Calculated properties

* triclinic Cd$_{3}$(BO$_{3}$)$_{2}$ (cadmium orthoborate) (P-1), neutral O vacancy defect, O-rich: r²SCAN formation enthalpy 4.71 eV
* cubic molybdenum monocarbide: r²SCAN magnetic moment per atom 0.00 μB per atom
* tetragonal Ni$_{12}$Mn$_{3}$Sb (P4/mmm), (001) facet: PET-MAD non-dissociative H$_{2}$ adsorption energy for structures optimised and evaluated with a machine-learning interatomic potential -0.18 eV
* ZnBeGe2N4 (I-4), interstitial Al: r²SCAN (remark: with one Be atom pushed out of its site, may include the filling of a band, with the framework broken) E$_{bind}$ (single Al interstitial) -4.46 eV
* Tb₂RuAl₄Si₂ (terbium ruthenium aluminum silicide) (I4/mmm, no. 139): r²SCAN density 5.73 g/cm3, energy above the convex hull of competing phases 18 meV per atom, D(E$_{F}$) 0.37 per eV per atom
* monoclinic Ni$_{6}$CoZr$_{2}$ (C2/m): r²SCAN modulus of rigidity (G) 76 GPa, Young's modulus of elasticity 200 GPa
* CdRh2O4 (Fd-3m), (100) surface: PBEsol specific surface energy 1.55 J/m²
* orthorhombic Pt$_{3}$K$_{2}$Te$_{4}$ (Fmmm), (001) facet: RPBE (remark: relaxed again to a c axis 12% longer than its try's) OOH adsorption energy (RPBE) 4.19 eV